DFT results

r2SCAN+rVV10 run on In2Sn5Bi2 (space group C2/m) finished: In-5s N(E_F) per eV per In atom = 0.12, In-5p N(E_F) per eV per In atom = 0.23, Sn-5s N(E_F) per eV per Sn atom = 0.079, Sn-5p N(E_F) per eV per Sn atom = 0.37, Bi-6s N(E_F) per eV per Bi atom = 0.033, Bi-6p N(E_F) per eV per Bi atom = 0.46
DFT-r2SCAN run on LaYNi4In2 (space group Pmm2, orthorhombic) finished: La-5d N(E_F) per eV per La atom = 0.46, La-4f N(E_F) per eV per La atom = 0.058, Y-4d N(E_F) per eV per Y atom = 0.38, Ni-3d N(E_F) per eV per Ni atom = 0.43, In-5s N(E_F) per eV per In atom = 0.038, In-5p N(E_F) per eV per In atom = 0.32
DFT-r2SCAN run on La2Ag3Ga (space group Imm2) finished: La-5d N(E_F) per eV per La atom = 0.98, La-4f N(E_F) per eV per La atom = 0.12, Ag-4d N(E_F) per eV per Ag atom = 0.049, Ga-4s N(E_F) per eV per Ga atom = 0.026, Ga-4p N(E_F) per eV per Ga atom = 0.70
DFT-r2SCAN run on Ca2NiPt4Sn3 (space group P-4m2, tetragonal) finished: Ca-3d N(E_F) per eV per Ca atom = 0.23, Ni-3d N(E_F) per eV per Ni atom = 0.99, Pt-5d N(E_F) per eV per Pt atom = 0.26, Sn-5s N(E_F) per eV per Sn atom = 0.041, Sn-5p N(E_F) per eV per Sn atom = 0.45